Computed values

r²SCAN run on Nb2ZrN [P4/nmm, no. 129], (100) facet, 8.2-Å-thick slab finished: vacuum work function = 3.34 eV
MGGAC run on AlAuTi [P6_3/mmc, no. 194], (11-20) facet, 8.8-Å-thick slab finished: N(E) within ~0.2 eV of EF = 1.002 states/eV per atom
HSE run on IrSrBN [P4/nmm, no. 129], (100) facet, 16.9-Å-thick slab (remark: doubtful: it includes the strain energy of another functional's geometry) finished: surface energy σ = 1.53 J m⁻²
HSE run on KAg2PSe4 [I-42m], (100) surface, 10.3 Å film finished: calculated VBM–CBM gap = 1.96 eV
HSE run on SnCuZr [P-6m2, no. 187], (11-20) facet, 4.4-Å-thick slab finished: calculated VBM–CBM gap = 0.00 eV
HSE run on IrPd2Te6 [P-31m], (10-10) surface, 12.3 Å film (remark: doubtful: it includes the strain energy of another functional's geometry) finished: surface energy σ = 0.59 J m⁻²
r²SCAN run on BiInTi6 [Amm2, no. 38], neutral titanium vacancy defect (site 3 of 4), cell size N_atoms = 32 finished: N(E) within ~0.4 eV of EF = 1.173 states/eV per atom
HSE run on TaTiO4, (010) slab, slab thickness of about 11 Å, surface indexed in the ordered cell (remark: doubtful) finished: calculated VBM–CBM gap = 1.18 eV